{"formula": "clean, unfunctionalized surface of amorphous HfO2", "case": "reaction Hf(OtBu)4 → Hf(OtBu)3* + OtBu* (Hf(OtBu)4 = tetrakis(tert-butoxo)hafnium), 1.19 nm² cell", "xc": "rev-vdW-DF2//r2SCAN+rVV10", "remark": "not checked against measurements; one patch of a glass that a learned potential made", "E(adsorbed products) − E(separated reactants) [eV]": -3.03}
{"formula": "TiN (100), bare", "case": "reaction C5H9O2* → C5H9O* + O* at a full inhibitor layer of pivalic acid (bound by tBuCOOH → C5H9O2* + ½ H2; 3.9 per nm²), 1.78 nm² cell", "xc": "RPBE//r2SCAN+rVV10", "remark": "r2SCAN+rVV10 missed its lab check on layers' densities and losses; the products may lie far above their lowest places", "reaction energy with products adsorbed [eV]": 2.08}
{"formula": "pristine Ru(0001)", "case": "reaction RuO4 → RuO3* + O* at a full inhibitor layer of diethyl sulfide (bound by Et2S → C2H5S* + C2H5*; 2.5 per nm²), less one molecule per cell,, 1.57 nm² cell", "xc": "rev-vdW-DF2//r2SCAN+rVV10", "remark": "not checked against measurements; the inhibitors move aside, over an unknown barrier", "E(adsorbed products) − E(separated reactants) [eV]": -4.19}
{"formula": "SiO2(101) (α-cristobalite, 4.9 single SiOH/nm²)", "case": "reaction Ru(tmm)(CO)3 → Ru(tmm)(CO)2* + CO (Ru(tmm)(CO)3 = tricarbonyl(trimethylenemethane)ruthenium), 1.63 nm² cell", "xc": "optB88-vdW//r2SCAN+rVV10", "remark": "not checked against measurements", "E(adsorbed products) − E(separated reactants) [eV]": 0.67, "net reaction energy with reactants and products at infinite separation [eV]": 0.75, "E_des of the gaseous product [eV]": 0.09}